First-principles data

Task: estimate the r²SCAN+rVV10 result for trigonal Bi₂Sr₅Te₂S₆ in P3̄m1.
Answer: root-mean-square displacement of Sr along one axis at 298 K 0.092 Å, root-mean-square displacement of Bi along one axis at 298 K 0.118 Å, root-mean-square displacement of Te along one axis at 298 K 0.108 Å and root-mean-square displacement of S along one axis at 298 K 0.097 Å

Q: What does r2SCAN give for orthorhombic Cs₂LiNdB₂O₆ in Pbcm?
A: The root-mean-square displacement of Cs along one axis at 298 K is 0.132 Å, the root-mean-square displacement of Li along one axis at 298 K is 0.112 Å, the root-mean-square displacement of Nd along one axis at 298 K is 0.082 Å, the root-mean-square displacement of B along one axis at 298 K is 0.094 Å and the root-mean-square displacement of O along one axis at 298 K is 0.116 Å.

Q: What does r2SCAN give for β-SbO₂?
A: The root-mean-square displacement of Sb along one axis at 298 K is 0.065 Å and the root-mean-square displacement of O along one axis at 298 K is 0.080 Å.

Q: What does r2SCAN give for tetragonal Zr-Ti-Ga compound ZrTi₂Ga₄ in I4/mmm?
A: The root-mean-square displacement of Zr along one axis at 298 K is 0.078 Å, the root-mean-square displacement of Ti along one axis at 298 K is 0.070 Å and the root-mean-square displacement of Ga along one axis at 298 K is 0.083 Å.

Q: What does r²SCAN+rVV10 give for GeSi2As3 in C2/m?
A: The root-mean-square displacement of Ge along one axis at 298 K is 0.107 Å, the root-mean-square displacement of Si along one axis at 298 K is 0.101 Å and the root-mean-square displacement of As along one axis at 298 K is 0.105 Å.

Q: What does r2SCAN give for MgSn(PO4)2 in C2/m?
A: The root-mean-square displacement of Mg along one axis at 298 K is 0.087 Å, the root-mean-square displacement of Sn along one axis at 298 K is 0.062 Å, the root-mean-square displacement of P along one axis at 298 K is 0.062 Å and the root-mean-square displacement of O along one axis at 298 K is 0.080 Å.

Task: estimate the r²SCAN+U result for pyrochlore Mn₂Y₂O₇.
Answer: root-mean-square displacement of Y along one axis at 298 K 0.072 Å, root-mean-square displacement of Mn along one axis at 298 K 0.051 Å and root-mean-square displacement of O along one axis at 298 K 0.067 Å

Q: What does r²SCAN+U+rVV10 give for triclinic WCl₃ (tungsten chloride) in P1?
A: The root-mean-square displacement of W along one axis at 298 K is 0.112 Å and the root-mean-square displacement of Cl along one axis at 298 K is 0.138 Å.

Task: estimate the r2SCAN result for MgS2 in Pa-3.
Answer: root-mean-square displacement of Mg along one axis at 298 K 0.096 Å and root-mean-square displacement of S along one axis at 298 K 0.086 Å

Task: estimate the r²SCAN+rVV10 result for MgAgSb in F-43m.
Answer: root-mean-square displacement of Mg along one axis at 298 K 0.138 Å, root-mean-square displacement of Ag along one axis at 298 K 0.133 Å and root-mean-square displacement of Sb along one axis at 298 K 0.116 Å

Q: What does r2SCAN give for monoclinic SnCa₂O₂S₂ in C2/m?
A: The root-mean-square displacement of Ca along one axis at 298 K is 0.104 Å, the root-mean-square displacement of Sn along one axis at 298 K is 0.089 Å, the root-mean-square displacement of O along one axis at 298 K is 0.097 Å and the root-mean-square displacement of S along one axis at 298 K is 0.108 Å.

Q: What does r2SCAN give for trigonal CaMg₅P₄ (calcium magnesium phosphide) in P3̄m1?
A: The root-mean-square displacement of Ca along one axis at 298 K is 0.093 Å, the root-mean-square displacement of Mg along one axis at 298 K is 0.104 Å and the root-mean-square displacement of P along one axis at 298 K is 0.087 Å.

Task: estimate the r²SCAN+rVV10 result for vacancy-ordered double perovskite SnCs₂Cl₆ in Fm3̄m.
Answer: root-mean-square displacement of Cs along one axis at 298 K 0.157 Å, root-mean-square displacement of Sn along one axis at 298 K 0.130 Å and root-mean-square displacement of Cl along one axis at 298 K 0.156 Å

Q: What does r²SCAN+rVV10 give for monoclinic PdF₅ (palladium fluoride) in C2/c?
A: The root-mean-square displacement of Pd along one axis at 298 K is 0.104 Å and the root-mean-square displacement of F along one axis at 298 K is 0.139 Å.

Task: estimate the r2SCAN result for tetragonal LiYF₄ (lithium yttrium fluoride) in I4₁/a.
Answer: root-mean-square displacement of Li along one axis at 298 K 0.113 Å, root-mean-square displacement of Y along one axis at 298 K 0.077 Å and root-mean-square displacement of F along one axis at 298 K 0.105 Å

Q: What does r²SCAN+U give for ZnNi3O7 in R-3?
A: The root-mean-square displacement of Zn along one axis at 298 K is 0.079 Å, the root-mean-square displacement of Ni along one axis at 298 K is 0.061 Å and the root-mean-square displacement of O along one axis at 298 K is 0.076 Å.

Task: estimate the r2SCAN result for rhombohedral Er-Y-Al compound Er₄YAl₁₅ in R3̄m.
Answer: root-mean-square displacement of Er along one axis at 298 K 0.064 Å, root-mean-square displacement of Y along one axis at 298 K 0.069 Å and root-mean-square displacement of Al along one axis at 298 K 0.084 Å

Q: What does r2SCAN give for Cs3Mo2O7Br in P63/mmc?
A: The root-mean-square displacement of Cs along one axis at 298 K is 0.152 Å, the root-mean-square displacement of Mo along one axis at 298 K is 0.124 Å, the root-mean-square displacement of O along one axis at 298 K is 0.169 Å and the root-mean-square displacement of Br along one axis at 298 K is 0.189 Å.

Q: What does r2SCAN give for C49 HfSi₂ in Cmcm?
A: The root-mean-square displacement of Hf along one axis at 298 K is 0.055 Å and the root-mean-square displacement of Si along one axis at 298 K is 0.068 Å.

Task: estimate the r2SCAN result for monoclinic AlCuSeS in Cc.
Answer: root-mean-square displacement of Cu along one axis at 298 K 0.124 Å, root-mean-square displacement of Al along one axis at 298 K 0.092 Å, root-mean-square displacement of Se along one axis at 298 K 0.090 Å and root-mean-square displacement of S along one axis at 298 K 0.091 Å

Q: What does r²SCAN+rVV10 give for rhombohedral Rb-K-Au-Bi compound Rb₃K₂AuBi₂ in R3̄m?
A: The root-mean-square displacement of Rb along one axis at 298 K is 0.193 Å, the root-mean-square displacement of K along one axis at 298 K is 0.182 Å, the root-mean-square displacement of Au along one axis at 298 K is 0.158 Å and the root-mean-square displacement of Bi along one axis at 298 K is 0.157 Å.

Q: What does r2SCAN give for cubic CuInCr₄S₈ (copper indium chromium sulfide) in F4̄3m?
A: The root-mean-square displacement of Cu along one axis at 298 K is 0.102 Å, the root-mean-square displacement of In along one axis at 298 K is 0.083 Å, the root-mean-square displacement of Cr along one axis at 298 K is 0.076 Å and the root-mean-square displacement of S along one axis at 298 K is 0.080 Å.

Task: estimate the r2SCAN result for hexagonal Hf₂N₂S in P6₃/mmc.
Answer: root-mean-square displacement of Hf along one axis at 298 K 0.056 Å, root-mean-square displacement of N along one axis at 298 K 0.065 Å and root-mean-square displacement of S along one axis at 298 K 0.068 Å

Task: estimate the r2SCAN result for monoclinic CuBa₂PO in P2₁/m.
Answer: root-mean-square displacement of Ba along one axis at 298 K 0.100 Å, root-mean-square displacement of Cu along one axis at 298 K 0.101 Å, root-mean-square displacement of P along one axis at 298 K 0.097 Å and root-mean-square displacement of O along one axis at 298 K 0.112 Å

Q: What does r²SCAN+rVV10 give for rhombohedral Ag₄Sn₃Se₈ (silver tin selenide) in R3̄m?
A: The root-mean-square displacement of Ag along one axis at 298 K is 0.164 Å, the root-mean-square displacement of Sn along one axis at 298 K is 0.126 Å and the root-mean-square displacement of Se along one axis at 298 K is 0.127 Å.

Task: estimate the r2SCAN result for BaNb8O14 in Pbam.
Answer: root-mean-square displacement of Ba along one axis at 298 K 0.078 Å, root-mean-square displacement of Nb along one axis at 298 K 0.053 Å and root-mean-square displacement of O along one axis at 298 K 0.071 Å

Task: estimate the r²SCAN+U result for monoclinic HfV₂O₆ (hafnium vanadium oxide) in C2/m.
Answer: root-mean-square displacement of Hf along one axis at 298 K 0.076 Å, root-mean-square displacement of V along one axis at 298 K 0.067 Å and root-mean-square displacement of O along one axis at 298 K 0.094 Å

Task: estimate the r2SCAN result for rhombohedral RhBO₃ in R3̄c.
Answer: root-mean-square displacement of Rh along one axis at 298 K 0.045 Å, root-mean-square displacement of B along one axis at 298 K 0.060 Å and root-mean-square displacement of O along one axis at 298 K 0.065 Å

Task: estimate the r²SCAN+U result for tetragonal CaCrF₄ (calcium chromium fluoride) in I4/mcm.
Answer: root-mean-square displacement of Ca along one axis at 298 K 0.082 Å, root-mean-square displacement of Cr along one axis at 298 K 0.088 Å and root-mean-square displacement of F along one axis at 298 K 0.107 Å

Task: estimate the r2SCAN result for monoclinic SrGeO₃ in C2/c.
Answer: root-mean-square displacement of Sr along one axis at 298 K 0.104 Å, root-mean-square displacement of Ge along one axis at 298 K 0.082 Å and root-mean-square displacement of O along one axis at 298 K 0.110 Å

Q: What does r2SCAN give for tetragonal KRh₂As₂ (potassium rhodium arsenide) in I4/mmm?
A: The root-mean-square displacement of K along one axis at 298 K is 0.135 Å, the root-mean-square displacement of Rh along one axis at 298 K is 0.085 Å and the root-mean-square displacement of As along one axis at 298 K is 0.090 Å.

Task: estimate the r2SCAN result for rhombohedral LuSF in R3̄m.
Answer: root-mean-square displacement of Lu along one axis at 298 K 0.080 Å, root-mean-square displacement of S along one axis at 298 K 0.085 Å and root-mean-square displacement of F along one axis at 298 K 0.105 Å